First-principles data

Q: What does DFT (PBEsol) give for PdTi₂Si₂ (#127)?
A: The formation energy is -0.87 eV atom⁻¹.

Q: What does BLYP give for cobalt carbodiimide (#194) (remark: doubtful: it includes the strain energy of another functional's geometry)?
A: The formation energy is 0.23 eV atom⁻¹.

Task: estimate the HSE06 hybrid DFT result for RhYP (#189) (remark: doubtful: it includes the strain energy of another functional's geometry).
Answer: formation energy -1.45 eV atom⁻¹

Task: estimate the r2SCAN+SOC result for Al₃AuSc₂ (#25) (remark: doubtful: it includes the strain energy of another functional's geometry).
Answer: formation energy -0.66 eV atom⁻¹